Simulation summary

Compound  Space group  Case  Functional  Result
perovskite KZnF3  -  -1.2% biaxial strain in the (110) plane  DFT (PBEsol)  total energy per atom referenced to zero strain 2.030 meV/atom; ⟨σ∥⟩ (tension positive) -1.674 GPa
CdSnZn2Te4  I-4  +0.75% biaxial strain in the (001) plane  DFT (PBEsol)  total energy per atom referenced to zero strain 0.349 meV/atom; ⟨σ∥⟩ (tension positive) 0.238 GPa
RhSn4  P3_121  +1% biaxial strain in the (11-20) plane  MACE-MPA-0 (machine-learned potential)  total energy per atom referenced to zero strain 1.696 meV/atom; ⟨σ∥⟩ (tension positive) 1.139 GPa
ZrTi3Si3Ge  Pm  +3.6% shear strain between [100] and [010]  PET-MAD-S 1.6 (machine-learned potential)  total energy per atom referenced to zero strain 4.515 meV/atom; shear stress 2.593 GPa
SrIr2Si2  I4/mmm  +1.5% uniaxial strain along [100]  PET-OMAD-S (machine-learned potential)  total energy per atom referenced to zero strain 2.568 meV/atom; longitudinal stress in uniaxial tension (+) or compression (−) 3.076 GPa
K4Ta3NbO12  Im-3m  +2% biaxial strain in the (111) plane, other dimensions held  r²SCAN-L  total energy per atom referenced to zero strain 13.06 meV/atom; ⟨σ∥⟩ (tension positive) 8.491 GPa
Ti4CuAl  P4/mmm  +1.5% biaxial strain in the (110) plane, other dimensions held  EAM (force field)  total energy per atom referenced to zero strain 3.504 meV/atom; ⟨σ∥⟩ (tension positive) 2.213 GPa
ReSTe  F-43m  -1.5% uniaxial strain along [110]  r2SCAN meta-GGA  total energy per atom referenced to zero strain 2.002 meV/atom; longitudinal stress in uniaxial tension (+) or compression (−) -1.999 GPa
ZnSnP14  Pnma  -1.5% uniaxial strain along [010]  PET-MAD-S 1.6 (machine-learned potential)  total energy per atom referenced to zero strain 2.599 meV/atom; longitudinal stress in uniaxial tension (+) or compression (−) -2.533 GPa
Co4Ga  I4/m  -1.2% biaxial strain in the (001) plane  DFT (PBEsol)  total energy per atom referenced to zero strain 2.291 meV/atom; ⟨σ∥⟩ (tension positive) -2.924 GPa
La2CdPtO6  R-3  -1.2% uniaxial strain along [1-100]  PET-OMAD-S+D3(BJ) (machine-learned potential)  total energy per atom referenced to zero strain 0.632 meV/atom; longitudinal stress in uniaxial tension (+) or compression (−) -1.310 GPa
TiCoNi2  P4/mmm  -2% biaxial strain in the (001) plane  SevenNet-l3i5 (machine-learned potential)  total energy per atom referenced to zero strain 8.409 meV/atom; ⟨σ∥⟩ (tension positive) -6.080 GPa